DFT results

wurtzite AlN (P6<sub>3</sub>mc), Ni<sub>Al</sub>, charge -2, spin 1/2, about Cs symmetry, nucleus: N with 3 Al at 1.81 to 1.83 Å and 1 Ni at 2.07 Å, 2.07 Å from the atom with the most spin, mean of 2 alike; PBEsol on HSE06 geometries; a<sub>iso</sub>(¹⁴N) 2.27 MHz; ¹⁴N anisotropic hyperfine constant b (A∥ = a + 2b) 1.57 MHz; net unpaired spin inside the atomic Voronoi polyhedron 0.025 electrons
transition state of the gas-phase oxidative addition Rh(hfac)(CO) + CH3OH → RhH(CH3O)(hfac)(CO), singlet path; hfac: hexafluoroacetylacetonate; ωB97X-D3(BJ); imaginary frequency magnitude 1021 cm⁻¹; Hirshfeld fragment charge (first reactant) 0.15 e
BH<sub>2</sub> on acac-precovered Ir(111) (1.9 acac/nm²), 1.61 nm² cell, acac: acetylacetonate; rev-vdW-DF2; shortest B–Ir bond length between adsorbate and surface 2.05 Å; shortest H–Ir bond length between adsorbate and surface 1.82 Å; r<sub>max</sub>(B–H), adsorbate-internal bonds 1.35 Å
one Ag atom incorporated in the a-SiC:H network with 42% H, charge +1, Fermi level at the gap centre, ⟨lowest-energy site⟩ averaged over the simulation cells; PBEsol on r2SCAN geometries (remark: not checked against measurements; the glass is a bond-switching model); E<sub>sol</sub> (ref. bulk Ag) 2.39 eV; E<sub>sol</sub> (ref. free Ag atom) -0.70 eV
In on Si's site near the interface of amorphous SiO<sub>2</sub> on amorphous InGaZnO<sub>4</sub> (model 2), at a depth of 5.7 Å in amorphous SiO<sub>2</sub> from interface 1, 4-fold coordinated by O; hybrid DFT (HSE06) (remark: one site in one model; involves a charge at which the stack's own anions bond to each other; this method missed its lab check; includes rebonding); configuration-coordinate difference ΔQ between the +1 and 0 charge states 20.2 amu^½ Å
one Ni adatom on graphene stretched biaxially by 3%; transition-state theory on rev-vdW-DF2 with r2SCAN+rVV10's prefactor (remark: the same calculation in r2SCAN+rVV10 missed its lab check on barriers); adatom hop rate per path along the easy diffusion direction at 25 °C 1.3e+08 s⁻¹; adatom hop rate per path along the easy diffusion direction at 100 °C 1e+09 s⁻¹; adatom hop rate per path along the easy diffusion direction at 250 °C 1.1e+10 s⁻¹; adatom hop rate per path along the easy diffusion direction at 400 °C 4.1e+10 s⁻¹
zinc-blende GaAs (F-43m), I<sub>As</sub>, charge state +2; r2SCAN + T-matrix (remark: not checked against measurements; the defect's scattering is probably a little low; a charged defect's resonance can depend on the cell's size); f<sub>res</sub>,min from the phonon scattering phase shifts, sharp or broad resonance 3.5 THz
aluminum solute at the Σ11[1-10](113) symmetrical tilt grain boundary in face-centered cubic gold, 0.71 nm² per solute atom; DFT (r2SCAN) (remark: only its sign was checked against measurements; a lower, rearranged form isn't counted); effect of solute on work of separation, per solute atom, Rice-Wang (positive = cohesion-enhancing, negative = embrittling), without solute rearrangement to other surface sites 0.67 eV; change in the Griffith work of interfacial separation due to the solute (solute left at the site where cleavage finds it) 0.15 J m-2